Simulation summary

Compound & Symmetry & Case & Functional & Remark & Result \\
\hline
monoclinic Fe$_{3}$Ir$_{3}$AsP$_{2}$ & Pm & - & MACE-MPA-0 (machine-learned potential) & - & Voigt–Reuss–Hill shear modulus 57.82 GPa; E$_{Hill}$ 158.5 GPa \\
SiGe & I-4m2 & +2% uniaxial strain along [110] & r2SCAN & - & lowest zone-center optical phonon frequency (negative if imaginary) 91.40 1/cm \\
Pt2RuNiSi4 & Pm & at 12 GPa & PW91 & - & mean density of states in a window of roughly ±0.2 eV centred on E$_{F}$ 0.319 states/eV per atom \\
monoclinic Y$_{2}$TaNbO$_{8}$ & C2 & -2.25% biaxial strain in the (100) plane & PBEsol & - & V/N 11.7 A^3/atom \\
orthorhombic Ni$_{2}$AuSn & Cmcm & +1.2% uniaxial strain along [100] & PBE & - & mean density of states in a window of roughly ±0.2 eV centred on E$_{F}$ 0.543 states/eV per atom \\
monoclinic RuO$_{4}$ & C2/c & at 2 GPa & rev-vdW-DF2 & - & electron band mass 2.58 m_0 \\
tetragonal ordered Sc$_{0.5}$Ga$_{0.5}$N & P4/mmm & on the lattice of ScInN2 & PBEsol & - & compression modulus 112 GPa \\
SiSBr2 & C2/m & - & r2SCAN & doubtful: it includes the strain energy of another functional's geometry & formation energy from the elements -0.16 eV/atom \\
realgar (AsS) & - & +3.6% shear strain between [010] and [001] & LDA & - & harmonic average of the effective mass of holes over crystal directions 1.172 m_0 \\
ordered W$_{0.5}$Mo$_{0.5}$O$_{3}$ & - & isolated sheet, -0.8% biaxial strain in its plane & PBEsol & - & strain energy per atom 2.473 meV per atom; average in-plane stress σ$_{2D}$ (+ tensile, − compressive) -2.466 N/m \\
NaCo2SbO4 & P4/nmm, #129 & - & PBE+U & - & net magnetic moment μ 0.00 Bohr magnetons per atom \\
trigonal CdGe$_{2}$SnTe$_{5}$ & P3m1 & - & rev-vdW-DF2 & - & formation energy from the elements -0.13 eV/atom \\
ordered In$_{0.5}$Ga$_{0.5}$Se & - & isolated sheet & r2SCAN & doubtful: it includes the strain energy of another functional's geometry & formation energy from the elements -0.65 eV/atom \\
Sr2SeSO6 & Pm & - & r2SCAN & - & calculated band-gap energy 4.22 eV \\
Dy2MnNi2Si5 & Ibam & - & PBE & - & formation energy from the elements -0.75 eV/atom \\
trigonal CuBiPCl & P3m1 & - & r2SCAN+D3(BJ) & - & calculated band-gap energy 0.78 eV \\